Computed values

Formula  Case  Method  Remark  Result
a Si dangling bond (backed by three Si) with added F near the interface of HfO2 on Si(001)  0.6 Å into the Si from interface 1, the upper (001) face of Si against HfO2  HSE06  one site in one model  net magnetic moment (spin only) in charge state 0 0.00 μ_B; shortest bond length of the F atom, to Si, charge state 0 1.614 Å; IAO partial charge on F (charge state 0) -0.53 e
near-interface dangling-bond defect on a C atom bonded to three Si atoms, in SiO2 on the polar (0001)/(000-1) surfaces of 4H-SiC  at a depth of 1.0 Å in 4H-SiC, measured from interface 2 between its C face (000-1) and SiO2  HSE06  one site in one model  net magnetic moment (spin only) in charge state -1 0.00 μ_B; shortest bond length of the C atom, to Si, charge state -1 1.79 Å; IAO partial charge on C (charge state -1) -1.19 e
SiO2/Si(110) interface with a nearby oxygen vacancy  within a-SiO2, 2.6 Å beyond interface 2, first shell of 2 Si  HSE06  one site in one model  net magnetic moment (spin only) in charge state +2 0.00 μ_B; shortest Si-Si distance across the vacancy in charge state +2 5.00 Å
near-interfacial O_i defect in an a-SiO2/a-InGaZnO4 stack  1.1 Å inside a-InGaZnO4 from interface 2, coordinated by 3 In (q = +2) or by 1 Ga and 2 Zn (q = -2)  HSE06  one site in one model; the defect moves or rebonds away from this site  net magnetic moment (spin only) in charge state +2 2 μ_B; shortest bond length of the O atom, to In, charge state +2 2.068 Å; IAO partial charge on O (charge state +2) -0.85 e; largest Hirshfeld atomic magnetic moment, on O, in charge state +2 0.94 μ_B
a Ge dangling bond (backed by two Si and one Ge) near the interface of SiO2 on relaxed Si0.25Ge0.75(001)  0.9 Å into the Si0.25Ge0.75 from interface 1  HSE06  one site in one model  net magnetic moment (spin only) in charge state 0 1 μ_B; shortest bond length of the Ge atom, to Si, charge state 0 2.409 Å; IAO partial charge on Ge (charge state 0) -0.12 e; largest Hirshfeld atomic magnetic moment, on Ge, in charge state 0 0.60 μ_B
a Si dangling bond (backed by two N and one O) with added SH near the interface of Si4O5N2 on Si(001)  1.9 Å into the amorphous Si4O5N2 from interface 1  HSE06  one site in one model  net magnetic moment (spin only) in charge state 0 0.00 μ_B
one NO molecule on free-standing monolayer h-BN with a six-atom hole (one ring) whose 6 rim atoms each carry one H  at the transition state for passing through  HSE06-D3(BJ) on r²SCAN+rVV10 geometries  the molecule can also react with the sheet  net spin magnetic moment μ_s 1 μ_B; computed E_g at Γ (72-atom periodic sheet) 2.60 eV
O vacancy with added 2 H near the interface of amorphous HfO2 on monolayer WSe2  2.0 Å into the a-HfO2 from interface 1  HSE06+D3(BJ)  one site in one model  net magnetic moment (spin only) in charge state +1 1 μ_B; largest Hirshfeld atomic magnetic moment, on Hf, in charge state +1 0.24 μ_B
free-standing single layer of 1T-SnS2 with one adsorbed hydrogen atom  -  HSE06  such sites, shapes and spins missed their lab check  total spin magnetisation (q = +1) 0.0 μ_B; nearest-neighbour H–S distance in charge state +1 1.35 Å; height of the H atom above the outermost atomic plane (q = +1) 1.17 Å; Bader charge of the H atom in charge state +1 0.07 e; total spin magnetisation (q = 0) 1 μ_B; nearest-neighbour H–S distance in charge state 0 1.36 Å
interstitial H near the interface of amorphous HfO2 on amorphous InGa3Zn2O8  3.3 Å into the amorphous InGa3Zn2O8 from interface 2, bonded to 1 O at charge +1, bonded to 1 O at charge -1  HSE06  one site in one model; the H stays a proton, with its electrons on the stack's own atoms; a charge may be bound only by the small cell  net magnetic moment (spin only) in charge state 0 1 μ_B; shortest bond length of the H atom, to O, charge state 0 0.975 Å; IAO partial charge on H (charge state 0) 0.37 e; largest Hirshfeld atomic magnetic moment, on Zn, in charge state 0 0.20 μ_B
an O vacancy near the interface of amorphous ZrO2 on amorphous Al2O3  0.3 Å into the amorphous Al2O3 from interface 2, at a site bonded to 1 Al + 2 Zr  HSE06  one site in one model; the defect moves or rebonds away from this site  net magnetic moment (spin only) in charge state +2 0.00 μ_B; shortest Al-Zr internuclear distance across the vacancy with the defect in charge state +2 3.34 Å
near-interfacial V_O in an amorphous Al2O3/InGaZn4O7 bilayer, both layers amorphous  site with 2 Al and 1 In neighbors in amorphous Al2O3, 1.3 Å away from interface 2  HSE06  one site in one model  net magnetic moment (spin only) in charge state 0 0.00 μ_B; shortest Al-In internuclear distance across the vacancy with the defect in charge state 0 2.97 Å
Ta_Mo+V_Te defect complex in free-standing 2H-MoTe2 single layer  -  HSE06  such sites, shapes and spins missed their lab check  total spin magnetisation (q = +1) 2 μ_B; nearest-neighbour Ta–Te distance in charge state +1 2.72 Å; Bader charge of the Ta atom in charge state +1 1.20 e; total spin magnetisation (q = 0) 1 μ_B; nearest-neighbour Ta–Te distance in charge state 0 2.72 Å; Bader charge of the Ta atom in charge state 0 1.19 e
O vacancy with added H near the interface of SiO2 on the polar faces of GaN  GaN(0001)/a-SiO2, Ga face, interface 1, distance 0.7 Å into a-SiO2  HSE06  one site in one model  net magnetic moment (spin only) in charge state -1 0.00 μ_B; shortest bond length of the H atom, to Ga, charge state -1 1.545 Å; IAO partial charge on H (charge state -1) -0.11 e
Pt on Mo's site in free-standing monolayer 2H-MoS2  -  HSE06  such sites, shapes and spins missed their lab check  total spin magnetisation (q = +2) 0.0 μ_B; nearest-neighbour Pt–S distance in charge state +2 2.32 Å; Bader charge of the Pt atom in charge state +2 0.17 e; total spin magnetisation (q = +1) 1 μ_B; nearest-neighbour Pt–S distance in charge state +1 2.31 Å; Bader charge of the Pt atom in charge state +1 0.19 e
vacant O site near the amorphous HfO2/monolayer MoS2 interface  within a-HfO2, 4.2 Å beyond interface 1, first shell of 3 Hf  HSE06+D3(BJ)  one site in one model  net magnetic moment (spin only) in charge state 0 0.00 μ_B; shortest Hf-Hf distance across the vacancy in charge state 0 3.43 Å